First-principles data

Formula, Space group, Case, Theory, Remark, Electron affinity (EA) [eV], expt.
Li₃Sb, Fm3̄m, "(110)-oriented surface, t_film = 13.9 Å", HSEsol, -, 2.66, "Li3Sb (hexagonal, P63/mmc): electron affinity 2.9 eV (n-type)"
Pb₅SeTe₄, R3̄m, "(112̄0)-oriented surface, t_film = 9.0 Å", r²SCAN+rVV10, -, 3.83, -
In₂AlSb₃, P3m1, "(112̄0)-oriented surface, t_film = 9.1 Å", SCAN, -, 3.94, -
YScInN₃, -, "thin film exposing the (110) face, ~10 Å thick, outermost Y replaced by La", HSE06 hybrid DFT, -, 2.15, -
InAl2AsSb2, P3m1, "(11-20) surface, 8.7 Å film", WC, -, 4.05, -
TiSnS₄, Imma, "(110)-oriented surface, t_film = 10.0 Å", HSE03, -, 5.15, -
alpha-GeTe, R3m, "(112̄0)-oriented surface, t_film = 8.4 Å", DFT (PBE), -, 4.07, "GeTe (R3m): electron affinity 4.2 eV (2e+20 carriers per cm³, from Al-Al2O3-GeTe junction, tunnelling)"
GaAlN₂, -, "thin film exposing the (110) face, film thickness ~10 Å, {100}-oriented with respect to the parent cubic axes, Y in place of the outermost Al", HSE06@PBE, -, 3.94, -
PbS, -, "thin film exposing the (001) face, film thickness ~12 Å", HSE06@PBE, -, 2.92, -
SnGeSe₂, Pmc2₁, "2D slab, 2L", rev-vdW-DF2, doubtful, 4.16, -
wurtzite HgSe, P6₃mc, "(112̄0)-oriented surface, t_film = 6.5 Å", DFT (PBEsol), -, 4.49, -
BiGaO₃, R3c, "(112̄0)-oriented surface, t_film = 11.0 Å", DFT (PBEsol), -, 4.12, -
InAl₂Sb₃, P3m1, "(112̄0)-oriented surface, t_film = 6.7 Å", DFT (PBEsol), -, 4.82, -
PbBr₂, Pnma, "2D slab, 1L", HSE06@PBE, -, 3.97, -
monoclinic ZrO2, P21/c, "(001) surface, 10.4 Å film", DFT-LDA, -, 4.07, ZrO2 (phase not stated): electron affinity 2.4 eV
CuPt-type InAlP₂, -, "(112̄0)-oriented surface, t_film = 10.1 Å", DFT (PBE), -, 4.30, -
Al₂O₃, -, "thin film exposing the (0001) face, ~9 Å thick, outermost Al replaced by Sc", DFT (PBE), -, 1.13, -
tetragonal SnO, -, "2D slab, 5L", DFT-LDA, -, 4.27, "SnO (P4/nmm): electron affinity 3.8 eV (printed film about 4 nm thick, UPS)"
LiGaTe₂, -, "thin film exposing the (112̄0) face, ~11 Å thick, indexed on the ordered crystal's axes, outermost Te replaced by S", DFT (PBE), -, 4.43, -
MgZnSe₂, P3m1, "(112̄0)-oriented surface, t_film = 10.4 Å", revPBE+D3, -, 3.61, -
Na₂TeO₃, Pma2, "(100)-oriented surface, t_film = 21.2 Å", r2SCAN meta-GGA, doubtful, 1.30, -
CuPt-ordered In₂PAs, -, "(112̄0)-oriented surface, t_film = 6.3 Å", SCAN, -, 4.47, -
wurtzite CuCl, P6₃mc, "(101̄0)-oriented surface, t_film = 6.6 Å", BLYP, -, 3.81, -
HgZnF₄, -, "thin film exposing the (100) face, ~10 Å thick ({110} of the parent tetragonal lattice), outermost F replaced by H", DFT-LDA, -, 5.67, -
LiBGeO4, I-4, "(100) surface, 9.1 Å film", DFT-LDA, -, 4.29, -
MgLiBi, F4̄3m, "(110)-oriented surface, t_film = 4.6 Å", PBE+D3(BJ), "doubtful: the cells may differ in a second way, such as a distortion that only some of them made, so their differences needn't come from the stated change", 3.12, -
KSbS₂, C2/c, "(001)-oriented surface, t_film = 5.8 Å", PBE0@PBE, -, 2.79, -
rutile TiO₂, P4₂/mnm, "(001)-oriented surface, t_film = 7.4 Å", r2SCAN meta-GGA, -, 4.02, "TiO2 (rutile, P42/mnm): electron affinity 4 eV (single crystal, vacuum-reduced n-type, derived using Au work function 4.9 eV, Au Schottky barrier height)"
monoclinic Li₂CO₃, -, "(001)-oriented surface, t_film = 11.2 Å", DFT (PBEsol), -, 1.05, -
SbInSeTe₂, -, "neutral vacant Te site (next to 3 Sb) in a sheet, 35-atom simulation cell", DFT-LDA, doubtful, 4.63, -
HfS₃, P2₁/m, "2D slab, 2L", DFT-LDA, -, 5.10, -
Ge₃SSeTe, Cm, "(010)-oriented surface, t_film = 5.9 Å", DFT-LDA, -, 4.41, -